DFT results

formula  symmetry  case  functional  remark  result
gas-phase reaction Al(CH3CH(CH2)CH3)2(Me-amd) → Al(CH3CH(CH2)CH3)(Me-amd)(CH2) + CH3CHCH3  -  Me-amd: N,N'-dimethylacetamidinate  rev-vdW-DF2//PBE0-D3(BJ)  not checked against measurements  ΔH_rxn at 298 K 330.4 kJ mol⁻¹
HCN adsorbed on Si-terminated C54-TiSi2(111)  -  -  RPBE//rev-vdW-DF2  the same calculation in rev-vdW-DF2 missed its lab check  binding energy to the surface (negative if bound) -0.76 eV; formation energy relative to CH4(g), NH3(g) and H2(g) 2.44 eV
beta-Si3N4  P63/m  complex formed by an interstitial O atom and an interstitial H atom, total magnetic moment 1 μB for q = 0 and 0 μB for q = -1, metastable configuration at q = -1  DD-r2SCAN  one charge is never the lowest (negative U)  ΔQ in the one-dimensional configuration coordinate diagram (0/-1) 3.24 amu^½ Å; largest single-atom relaxation between charge states 0 and -1 0.44 Å
Mn_Ti at the 180° domain wall parallel to (100) in the tetragonal phase of BaTiO3  -  a, b lattice-matched to SrTiO3, defect charge 0 e, position (0.5, 0.5, 0.5) in fractions of the non-polar parent unit cell, 1 defect/65 Å² of domain wall  LDA on r2SCAN+rVV10 geometries  not checked against measurements  defect–wall interaction energy, with attraction counted as positive 0.014 eV; abs(ΔE) between the two domains 0.000 eV
diamond cubic Si  -  substitutional Pt, charge +1, spin 1/2, about C3v symmetry, nucleus: Si with 4 Si at 2.35 to 2.36 Å, 3.8 Å from the atom with the most spin, mean of 3 alike  PBEsol on HSE06 geometries  -  atomic spin population (Voronoi partitioning) 0.028 electrons
reaction cyclo[CH(SiI3)CHCHCHCH]* → cyclo[CH(SiI2)CHCHCHCH]* + I* on Si-terminated hexagonal MoSi2(10-11)  -  -  r2SCAN+rVV10//rev-vdW-DF2  the same calculation in rev-vdW-DF2 missed its lab check  reaction barrier measured from the adsorbed reactant 0.63 eV; TS energy vs. gas-phase reactant -1.15 eV
Cu (111), bare  -  reaction HfCl4 → HfCl3* + Cl* at a full inhibitor layer of diethyl sulfide (bound by Et2S → C4H9S* + ½ H2; 2.7 per nm²), less one molecule per cell,, 10 Pa gas pressure, 1.48 nm² cell  transition-state theory on rev-vdW-DF2//r2SCAN+rVV10  not checked against measurements; the inhibitors move aside, over an unknown barrier; with estimated vibrations  Arrhenius activation energy for reaction from the adsorbed state (250 °C) 0.26 eV; log10 of the rate constant from the adsorbed state in s⁻¹ at 250 °C 10.6; common logarithm of the rate coefficient for the reverse process (per second) at 250 °C 11.4; log10(r_fwd / s⁻¹) per site at 250 °C, reverse reaction neglected 4.1
amorphous SiO2 with 4.1 OH per nm²  -  HfCl4 adsorbed on a full inhibitor layer of trimethoxy(phenyl)silane (bound by SiPh(OMe)3 + H* → SiC8H11O2* + CH4O; 2.1 per nm²), 1.45 nm² cell  ωB97M-V//r2SCAN+rVV10  not checked against measurements; one patch of a glass that a learned potential made; the slab has a lower form  energy of molecular adsorption, with negative values meaning bound -1.64 eV